Calculated properties

We ran DFT-PBE on BaAg2SnSe4 in I222 (-1.5% uniaxial deformation along [001]) and found that its maximum distance from Ag to its first-shell neighbors is 2.566 Å and its mean ε_trans is 0.454 %.